Formula; System; Method; Remark; Result
gas-phase ligand exchange Ir(acac)(CO)2 + AlH(CH3)2 → IrH(CO)2 + Al(acac)(CH3)2; acac: acetylacetonate; ωB97X-D3(BJ); -; "Ir-H distance (new bond in the first product) 1.54 Å; Ir-H Mayer bond order (new bond in the first product) 0.97; Hirshfeld charge on the Ir in the first product -0.01 e; Al-O distance (new bond in the second product) 1.85 Å; Al-O Mayer bond order (new bond in the second product) 1.34; Hirshfeld charge on the Al in the second product 0.50 e"
gaseous IrH(CO)⁻; doublet, anion of: carbonylhydridoiridium; ωB97X-D3(BJ); -; "Ir-H distance 1.733 Å; Ir-C distance 1.824 Å; C-Ir-H angle 180 degrees"
gaseous IrH2F⁻; doublet, anion of: fluorodihydridoiridium; ωB97X-D3(BJ); -; "Ir-H distance (center to ligand) 1.568 Å; Ir-F distance 2.017 Å; smallest F-Ir-H angle 144 degrees; largest F-Ir-H angle 145 degrees; H-Ir-H angle 67 degrees"
gas-phase ligand exchange Ir(acac)(CO)2 + SiH(CH3)3 → IrH(CO)2 + Si(CH3)3(OC(CH3)(CHC(CH3)(O))); acac: acetylacetonate; ωB97X-D3(BJ); -; "Ir-H distance (new bond in the first product) 1.54 Å; Ir-H Mayer bond order (new bond in the first product) 0.97; Hirshfeld charge on the Ir in the first product -0.01 e; Si-O distance (new bond in the second product) 1.68 Å; Si-O Mayer bond order (new bond in the second product) 1.01; Hirshfeld charge on the Si in the second product 0.45 e"
the gas-phase ligand exchange IrF6 + AlH(CH3)2 → IrHF5 + Al(CH3)2F; -; ωB97X-D3(BJ); -; "Ir-H distance (new bond in the first product) 1.59 Å; Ir-H Mayer bond order (new bond in the first product) 0.88; Hirshfeld charge on the Ir in the first product 0.77 e; Al-F distance (new bond in the second product) 1.67 Å; Al-F Mayer bond order (new bond in the second product) 1.06; Hirshfeld charge on the Al in the second product 0.65 e"
gaseous IrH(PF3); name: hydrido(trifluorophosphine)iridium; ωB97X-D3(BJ); -; "Ir-H distance 1.538 Å; Ir-P distance 2.041 Å; H-Ir-P angle 85 degrees"
gaseous IrH(PF3)⁺; doublet, cation of: hydrido(trifluorophosphine)iridium; ωB97X-D3(BJ); -; "Ir-H distance 1.534 Å; Ir-P distance 2.128 Å; H-Ir-P angle 84 degrees"
gaseous IrHCl⁺; triplet, cation of: chlorohydridoiridium; ωB97X-D3(BJ); -; "Ir-H distance 1.532 Å; Ir-Cl distance 2.119 Å; Cl-Ir-H angle 92 degrees"
gaseous IrH(CO)2⁻; doublet, anion of: dicarbonylhydridoiridium; ωB97X-D3(BJ); -; "Ir-H distance 1.698 Å; shortest Ir-C distance (center to ligand) 1.819 Å; longest Ir-C distance (center to ligand) 1.874 Å; C-Ir-C angle 100 degrees; smallest C-Ir-H angle 96 degrees; largest C-Ir-H angle 164 degrees"
gas-phase reaction IrH(CO)₄ + N₂H₄ → Ir(NH₂NH)(CO)₄ + H₂; -; ωB97X-D3(BJ); -; "Ir-H distance (reacting bond in the first reactant) 1.62 Å; Ir-H Mayer bond order (reacting bond in the first reactant) 0.76; Hirshfeld charge on the Ir in the first reactant -0.02 e; H-N distance (reacting bond in the second reactant) 1.02 Å; H-N Mayer bond order (reacting bond in the second reactant) 0.99"
IrF₆ + SiH₂Cl₂ → IrHF₅ + SiHCl₂F (gas-phase ligand exchange); -; ωB97X-D3(BJ); -; "Ir-H distance (new bond in the first product) 1.59 Å; Ir-H Mayer bond order (new bond in the first product) 0.88; Hirshfeld charge on the Ir in the first product 0.77 e; Si-F distance (new bond in the second product) 1.59 Å; Si-F Mayer bond order (new bond in the second product) 1.15; Hirshfeld charge on the Si in the second product 0.43 e"
gas-phase ligand exchange Ir(Me-amd)(CO)2 + BH3 → IrH(CO)2 + BH2N(C(CH3)(NCH3))(CH3); Me-amd: N,N'-dimethylacetamidinate; ωB97X-D3(BJ); -; "Ir-H distance (new bond in the first product) 1.54 Å; Ir-H Mayer bond order (new bond in the first product) 0.97; Hirshfeld charge on the Ir in the first product -0.01 e; B-N distance (new bond in the second product) 1.60 Å; B-N Mayer bond order (new bond in the second product) 1.62; Hirshfeld charge on the B in the second product 0.03 e"
gaseous IrHF; name: fluorohydridoiridium; ωB97X-D3(BJ); a ground state's spin is unsure; "Ir-H distance 1.546 Å; Ir-F distance 1.883 Å; F-Ir-H angle 107 degrees"
the transition state of the gas-phase ligand exchange IrH(CO)4 + SiH2Cl2 → IrCl(CO)4 + SiH3Cl; singlet path; ωB97X-D3(BJ); -; "Ir-H distance (breaking bond) 2.30 Å; Ir-H Mayer bond order (breaking bond) 0.07; Si-Cl distance (breaking bond) 2.56 Å; Si-Cl Mayer bond order (breaking bond) 0.45; Ir-Cl distance (forming bond) 3.06 Å; Ir-Cl Mayer bond order (forming bond) 0.20"